Computed values

Within BLYP, Cl3FNa4 (Pm-3m) (remark: doubtful: the cell and its end members may not have kept one structure) is found to have a ΔE_mix vs. Fm-3m NaCl and Fm-3m NaF of 81.37 meV atom⁻¹.
ClFNa2 (P4/mmm) was studied in DFT (PBEsol) (remark: doubtful: the cell and its end members may not have kept one structure), where its ΔE_mix vs. Fm-3m NaCl and Fm-3m NaF equals 126.4 meV atom⁻¹.